isolated system of one neutral beryllium atom and one neutral indium atom, lowest electronic state found, interaction energy divided by the bare nuclear Coulomb repulsion | scalar-relativistic r2SCAN (remark: not checked against measurements) | screening function at an interatomic distance of 0.125 Å 0.397 | screening function at an interatomic distance of 0.15 Å 0.347 | screening function at an interatomic distance of 0.2 Å 0.275 | screening function at an interatomic distance of 0.25 Å 0.219 | screening function at an interatomic distance of 0.3 Å 0.174 | screening function at an interatomic distance of 0.35 Å 0.139
dehydrated a-SiO2 surface carrying free OH groups (1.4 per nm²) alongside strained, exposed Si atoms, surface Si atom (bonded to 4 O, and to O of the adsorbate; 1.5 Å below the adsorbate-free surface's top heavy atom) beside intact adsorbed EtOH, θ = 0.69 nm⁻² | PBEsol ΔSCF on r2SCAN+rVV10 geometries (remark: its lab check passed, but had no case like this; one small patch, and a learned potential made the glass; the surface is metastable, as it has a lower form) | Si 2p3/2 core ionization energy (relative to the vacuum level of the surface with no adsorbate, calibrated using one experimental peak) 109.30 eV | Si 2p3/2 core-level shift with respect to the substrate line 0.73 eV
dangling orbital on indium coordinated by two As and one O in the vicinity of the interface that Al2O3 forms with the In-terminated (001) surface of InAs, 0.7 Å into the InAs from interface 2, the lower cation-terminated (001) face of InAs against Al2O3, total charge 0, reaction: In• + H2 → In-H + H | LC-ωPBE (remark: one path at one site in one model; the released atom ends up bonded, not free; not checked against measurements) | apparent reaction barrier measured from the isolated neutral dangling bond and gaseous H2 2.01 eV | ΔE_FS vs. DB⁰ + H2(g) 1.91 eV | reaction energy for infinitely separated reactants and products 1.73 eV
amorphous form of InGaZnO4, O atom (neighbours Ga at 1.79 Å (which has 4 O), Zn at 1.93 Å (4 O), Zn at 1.94 Å (4 O)), defect-free quenched configuration #8, spectral broadening 1 eV, measured ZnO peak used as the energy calibration standard | r2SCAN with half a core hole (remark: not checked against measurements; a learned potential made the glass) | peak absorption cross section at the oxygen K edge (1st peak out of 2) 1.27 Mb | absolute height of the 2nd of 2 peaks in the oxygen K-edge absorption spectrum 0.43 Mb
(112) twin in C54-TiSi2, axes labelled so that a < b < c | LAK + Landauer transport (remark: the same calculation in r2SCAN missed its lab check on pure metals' clean boundaries) | specific resistance 1.54 fΩ m² | average probability of electron reflection 49.0 % | area-normalized Landauer conductance 0.3188 ×10¹⁵ S/m²
amorphous Ga2O3, O atom (bonded to 4 Ga; to 3 Ga without the defect; 2.99 Å from the defect) at an O vacancy (charge 0; the missing O was bonded to 2 Ga; nearest metals Ga at 1.3 Å, Ga at 1.6 Å, Ga at 3.0 Å, Ga at 3.5 Å and Ga at 3.7 Å) | r²SCAN (remark: not checked against measurements; a learned potential made the glass; includes a lasting rearrangement of the glass; with the core hole its sign may differ) | O 1s binding energy shift in the initial-state approximation, relative to the O mean in the pristine film 0.31 eV | initial-state ΔBE(O 1s) vs. the same atom without the defect 0.21 eV
amorphous In-Ga-Zn oxide (In:Ga:Zn = 3:1:2), Zn atom (bonded to 4 O; 3.82 Å from the defect) at an O vacancy holding one H (charge +1; as H on metal; the missing O was bonded to 2 In, 1 Ga and 1 Zn; nearest metals In at 2.0 Å, In at 2.2 Å, Ga at 2.3 Å, Zn at 2.9 Å and Ga at 3.3 Å) | LAK on r2SCAN geometries (remark: such values missed their lab check; a learned potential made the glass) | nuclear quadrupole coupling constant C_Q of ⁶⁷Zn -25.6 MHz
Si dangling bond (two O neighbors and one Si neighbor) near the interface between SiO2 and Si0.75Ge0.25(110) pseudomorphically strained to Si, 1.4 Å into the amorphous SiO2 from interface 1, total charge +1, reaction: Si-H + H on an anion → bare Si + H2 | r²SCAN (remark: one path at one site in one model; the same calculation in HSE06 missed its lab check) | forward reaction barrier 0.33 eV | reverse energy barrier 0.31 eV | reaction energy (negative = exothermic) 0.02 eV
bare monoclinic HfO2(-111), surface Hf atom (bonded to 6 O, and to Cl of the adsorbate; 1.4 Å below the adsorbate-free surface's top heavy atom; one of 4 alike) beside intact adsorbed HfCl4, coverage 0.76 per nm² | r2SCAN ΔSCF on r2SCAN+rVV10 geometries (remark: its lab check passed, but had no case like this; partly dissociated, with a bond stretched by over 18%; its calibration, in a metal, may not carry over; less sure for a transition metal in a compound) | Hf 4f7/2 core ionization energy (relative to the vacuum level of the surface with no adsorbate, calibrated using one experimental peak) 21.60 eV
amorphous InGaZnO_x (In/Ga/Zn molar ratio 1/3/2), O atom (bonded to 1 In, 1 Ga and 2 Zn; 3.53 Å from the defect) at interstitial H (charge +1; as a hydroxyl; nearest metals Ga at 2.4 Å, Zn at 2.5 Å, Zn at 2.8 Å, Zn at 2.9 Å and Zn at 2.9 Å) | HSE06 on r2SCAN geometries (remark: such values missed their lab check; a learned potential made the glass) | ¹⁷O quadrupolar coupling constant C_Q 2.20 MHz
the aqueous cleavage of the Si-O bond of Si(CH(CH3)2)(OH)2-OSiH3 (a cluster model of a low-k film or a silane's monolayer) by water, 3 further explicit waters, in pure water, associative path | ωB97M-V/SMD//B3LYP-D4 (remark: this method missed its lab check) | gas-phase electronic component of the free-energy barrier at 25 °C 29.9 kJ mol⁻¹ | continuum solvation term of the activation Gibbs energy ΔG‡ at 25 °C 12.6 kJ mol⁻¹ | zero-point component ΔE_ZPE of the Gibbs activation energy at 25 °C 15.9 kJ mol⁻¹ | thermal enthalpy contribution to ΔG‡ at 25 °C -7.0 kJ mol⁻¹ | entropy term (-TΔS) of the free energy barrier at 25 °C 60.8 kJ mol⁻¹
Rh (Fm-3m), free-standing 1.1 nm thick (111) film, 5 atomic layers, with 8 H atoms/nm² adsorbed in an ordered layer on the top face | PBEsol on rescaled r2SCAN geometries (remark: this method missed its lab check on elements' work functions) | average work function of the top and bottom surfaces 5.33 eV
gas-phase reaction Al(allyl)Cl2 → AlCl2 + allyl | a collision-limit estimate on ωB97M-V//PBE0-D3(BJ) (remark: not checked against measurements) | upper limit of log10 k∞ (k∞ in s⁻¹) at 200 °C -13.1 | upper limit of log10 k∞ (k∞ in s⁻¹) at 300 °C -7.5 | upper limit of log10 k∞ (k∞ in s⁻¹) at 400 °C -3.7
polar orthorhombic (Pca21) ZrO2 with Gd on 3.12% of the cation sites and F on 1.56% of the anion sites, stress-free, one quasi-random Zr31GdO63F cell, uniform polarization reversal with oxygen crossing the cation planes, through Pbcm | r2SCAN+rVV10 (remark: not checked against measurements) | barrier height for polarization switching 126.8 meV per formula unit | ΔE(reversed − initial), same dopant site occupancy -0.1 meV per formula unit | half the switched polarization along c 65.4 μC cm⁻²
orthorhombic Pb2Pd3As (Cmc21, No. 36), r2SCAN-relaxed structure, c < b < a | HSE | a-axis ρ₀λ figure of merit in the constant-mean-free-path approximation 29.2 ×10⁻¹⁶ Ω m² | resistivity–mean free path product for transport along b, constant-λ approximation 22.2 ×10⁻¹⁶ Ω m² | c-axis ρ₀λ figure of merit in the constant-mean-free-path approximation 23.5 ×10⁻¹⁶ Ω m² | ρλ product (constant mean free path, from the direction-averaged conductivity) 24.6 ×10⁻¹⁶ Ω m²
hydroxylated monoclinic ZrO2(-111) facet bearing 4.5 bridging OH groups per square nanometer, reaction O-H* + MoO2Cl2 → O-MoO2Cl* + HCl, lateral cell area 1.33 nm², under 10 Pa of gas | transition-state theory on r2SCAN+rVV10 (remark: this method missed its lab check on sticking probabilities; a higher saddle may lie on the way; includes a rearrangement of the surface; the saddle covers only part of the step) | Arrhenius activation energy of the reaction from the adsorbed state at 250 °C 0.50 eV | log10 of the pre-exponential factor for the reaction from the adsorbed state in s⁻¹ at 250 °C 12.3 | log k (base 10, k in s⁻¹) for the surface reaction from the adsorbed state at 250 °C 7.5
N_O-H complex near the a-HfO2/a-InGaZn4O7 interface, z = 2.7 Å into amorphous InGaZn4O7, with z = 0 at interface 1 | r²SCAN (remark: one site in one model; a metastable level in HSE06; the glass itself may hold the carrier; the passivant doesn't stay bonded at the defect; the same calculation in HSE06 missed its lab check) | (+1/0) charge transition level above the VBM of amorphous InGaZn4O7 0.18 eV
solid Co(C5Me5)(cod), molecular crystal in the P21/c structure, primitive cell of 4 formula units | PBE0-D4//rev-vdW-DF2 (remark: the same calculation in rev-vdW-DF2 missed its lab check on differences between like compounds) | static sublimation energy without vibrational contributions 92.7 kJ mol⁻¹ | sublimation enthalpy at 298 K, estimated as the static lattice energy magnitude minus 2RT 87.8 kJ mol⁻¹ | D4 term of the sublimation energy excluding zero-point and thermal effects 107.3 kJ mol⁻¹
wurtzite AlN with Zn on 25% of the cation sites and W on 8.33% of the cation sites, stress-free, one quasi-random Al32Zn12W4N48 cell | HSE (remark: the same calculation in r2SCAN+rVV10 missed its lab check) | squared thickness-mode coupling factor k_t² 5.0 %
otherwise clean GaAs(001)-c(4×4)α, reaction PH3(g) + CH3* → PH2* + CH4(g) (exchange with a surface group; the molecule's H atom bonds to the surface group's C atom, and the rest of the molecule stays on the surface) at a surface Ga atom, a neighbouring As bears H, the dimer is the middle one of its block, 1.28 nm² cell | transition-state theory on r2SCAN+rVV10 (remark: not checked against measurements) | base-10 logarithm of the per-site rate (s⁻¹, per free site) of barrier crossing from the gas at 1 Torr and 400 °C -4.1 | base-10 logarithm of the per-site rate (s⁻¹, per free site) of barrier crossing from the gas at 1 Torr and 550 °C -2.9 | base-10 logarithm of the per-site rate (s⁻¹, per free site) of barrier crossing from the gas at 1 Torr and 700 °C -2.0 | log10 of the rate coefficient in s⁻¹ for crossing the barrier out of the adsorbed state at 400 °C 1.4 | log10 of the rate coefficient in s⁻¹ for crossing the barrier out of the adsorbed state at 550 °C 3.4 | log10 of the rate coefficient in s⁻¹ for crossing the barrier out of the adsorbed state at 700 °C 4.8
first intermediate in the aqueous cleavage of the Si-N bond of Si(NH2)2(OH)-NHSiH3 (a cluster model of silicon nitride) by acetic acid, 3 further explicit waters, etchant at 1 mol/L, associative path; at this point: adduct | B3LYP-D4/C-PCM | Si–N distance to the leaving group 1.730 Å
gas-phase dissociative ionization e⁻ + Si(tBu)F2 → SiF2 + tBu⁺ + 2 e⁻ | CCSD(T)//ωB97X-D3(BJ) (remark: not checked against measurements) | thermodynamic threshold energy at 0 K 8.22 eV
amorphous InGaZnO_x (In/Ga/Zn molar ratio 3/2/1), O atom (bonded to 2 In and 1 Ga; 3.56 Å from the defect) at interstitial H (charge +1; as a hydroxyl; nearest metals In at 2.6 Å, Ga at 2.6 Å, In at 2.8 Å, In at 3.1 Å and In at 3.1 Å) | HSE06 on r2SCAN geometries (remark: such values missed their lab check; a learned potential made the glass; includes a lasting rearrangement of the glass) | ¹⁷O quadrupolar coupling constant C_Q 5.40 MHz
wurtzite AlN (P63mc), O on N's site, charge 0, spin 1/2, about Cs symmetry | r2SCAN on HSE06 geometries (remark: this charge is never the stable one) | spin population summed over all Al atoms 0.58 electrons | spin population summed over all N atoms 0.31 electrons | spin population summed over all O atoms 0.10 electrons